Simulation summary

Q: What does r²SCAN give for a vacancy–nitrogen defect pair (VO–NO) in monoclinic hafnium oxide (4-fold Hf-coordinated O site (mean distance 2.20 Å) and 3-fold Hf-coordinated O site (mean distance 2.08 Å), total magnetic moment 1 μB for q = +2 and 0 μB for q = +1, metastable configuration for q = +2) (remark: one charge is never the lowest (negative U); the host also self-traps holes; from an extrapolated curve; such barriers missed their lab check, and real ones can be far lower)?
A: The height of the crossing point above the initial-state minimum in the configuration coordinate diagram, hole capture at q = +1 is 0.17 eV and the Marcus barrier height for hole trapping at the defect with charge +1 is 0.18 eV.

Q: What does r²SCAN give for a vacancy–sulfur defect pair (VGa–SN) in hexagonal gallium nitride (total spin moment of 2 μB in the 0 charge state and 1 μB in the -1 charge state) (remark: the carrier moves to other atoms on the way, and a lower barrier may exist; such barriers missed their lab check, and real ones can be far lower)?
A: The height of the crossing point above the initial-state minimum in the configuration coordinate diagram, hole capture at q = -1 is 0.49 eV and the Marcus barrier height for hole trapping at the defect with charge -1 is 0.23 eV.

Task: estimate the HISS result for titanium-site cobalt (CoTi) in anatase (titanium dioxide) (net spin moment: 3 μB for charge +2, 2 μB for charge +1, metastable defect configuration for charge +1) (remark: the same atoms are lower as another defect; the spin is unsure; the carrier changes its orbital on the way; such barriers missed their lab check, and real ones can be far lower).
Answer: height of the crossing point above the initial-state minimum in the configuration coordinate diagram, electron capture at q = +2 1.47 eV and Marcus-theory energy barrier to electron capture, initial charge +2 1.71 eV

Q: What does DD-r²SCAN give for zirconium-site vanadium in monoclinic zirconia (total spin moment of 2 μB in the -1 charge state and 3 μB in the -2 charge state) (remark: from an extrapolated curve; such barriers missed their lab check, and real ones can be far lower)?
A: The height of the crossing point above the initial-state minimum in the configuration coordinate diagram, electron capture at q = -1 is 0.00 eV.